DFT results

Crystal & Space group & System & Functional & Remark & Result \\
\hline
NiCu$_3$ & No. 166 & +2% biaxial strain in the (0001) plane, other dimensions held & MEAM (force field) & - & E$_{strain}$ 9.801 meV/atom; ⟨σ$_∥$⟩ (tension positive) 6.396 GPa \\
AuCuSn$_8$ & No. 21 & +1% uniaxial strain along [010] & DFT (PBE) & doubtful: the k-mesh, or the interpolation on it, may be too coarse & E$_{strain}$ 0.373 meV/atom; uniaxial stress (+ tensile, − compressive) 0.255 GPa \\